Simulation summary

When MoS7TeW3 (P3m1, #156) is calculated with GFN1-xTB (tight binding) (remark: doubtful: it relaxed to a cell whose proportions differ from the given one's by over 8%), the hole effective mass mh* harmonically averaged over directions is 1.086 mₑ, the VRH shear modulus G is 38.87 GPa, the aggregate Young's modulus Y (VRH) is 97.46 GPa, the elastic constant C11 is 200.1 GPa and the elastic constant C12 is 27.63 GPa.
We ran SCAN on Ba2O6PbZr (P4/mmm, #123) (remark: doubtful) and found that its hole effective mass mh* harmonically averaged over directions is 0.595 mₑ.
We ran PBEsol+D3 on AsPRb2Si (Ima2, #46) (on the lattice of K2SiAsP) and found that its hole effective mass mh* harmonically averaged over directions is 0.674 mₑ.
We ran WC on Sr2AuP (R3m) (on the lattice of Ba2AuP) (remark: doubtful) and found that its hole effective mass mh* harmonically averaged over directions is 1.635 mₑ.
We ran DFT-PBEsol on AgCuAl2S4 (I-42m) and found that its hole effective mass mh* harmonically averaged over directions is 0.541 mₑ.
When CdMnTe2 (Cm, #8) is calculated with DFT (LDA) (remark: doubtful), the hole effective mass mh* harmonically averaged over directions is 0.315 mₑ.
We ran DFT-PBEsol on BaCuLuTe3 (Cmcm, #63) and found that its hole effective mass mh* harmonically averaged over directions is 0.273 mₑ and its median optical excitation energy is 3.698 eV.
When B-O5Ta2 (+1% biaxial strain in the (100) plane) is calculated with DFT-PBEsol (remark: doubtful), the hole effective mass mh* harmonically averaged over directions is 4.100 mₑ.